Compound; Space group; Theory; Remark; Formation energy [eV per atom]
ZrTiC; C2/m; DFT-LDA; doubtful: it includes the strain energy of another functional's geometry; -0.66
Na4BaP2; R-3m; GGA-PBEsol; -; -0.52
Zr3VN4; Pmm2; r2SCAN+D3(BJ)-ATM; -; -1.67
In4GaP2Sb3; R3m; HSE06 hybrid DFT; -; -0.23
PbCdSn2Te4; Pmmm; r2SCAN+rVV10; -; -0.36
ZnP; P-1; DFT-LDA; -; -0.11
B4P2AsSb; P-4m2; DFT-LDA; -; -0.06
CdZrIrNi; F-43m; r2SCAN meta-GGA; -; -0.40
Ti3NbAl4; C2/m; GGA-PBEsol; -; -0.40
CoAu3; R-3m; GGA-PBEsol; -; 0.17
Cs2Be2Br5Cl; Cm; optPBE-vdW; -; -1.74
VPt2S6; C2/m; DFT-LDA; doubtful: it includes the strain energy of another functional's geometry; -0.66
NaAlSe2; R-3m; GGA-PBEsol; -; -1.01
Na3AsS4; Pmn21; rVV10; doubtful: it includes the strain energy of another functional's geometry; -0.82
TiV2Si2C5; P3m1; AM05; -; 0.03
BaGe2F6; Immm; OFR2; doubtful: it includes the strain energy of another functional's geometry; -2.46